First-principles data

With r2SCAN, we obtain for triclinic Ag1 Ca1 F5 [P-1] a relative mass loss Δm/m0 for the first F2 release step of 7.8 %.